Computed values

Calculations on DyHfB4 (space group P6/mmm, #191) with DFT (r2SCAN) yield a product of λ and the phonons' mean square energy in r2SCAN of 782 meV² and a logarithmic mean energy of the phonons that couple of 37.1 meV. Calculations on holmium stannate pyrochlore with hybrid DFT (HSE06) yield a lattice thermal conductivity in its best direction at 300 K by the Boltzmann equation in HSE06 of 2.77 W/(m K).